First-principles data

delta′-niobium nitride (space group No. 194), La_Nb, 1 in every 18 substituted by HSE06 hybrid DFT → substitution energy E_sub 2.83 eV
MgRh4Zn2Ge (space group P4/mmm), Ga substituting for Zn (site 2 of 2), 1 in 8 by DFT (PBEsol) → substitution energy E_sub -0.78 eV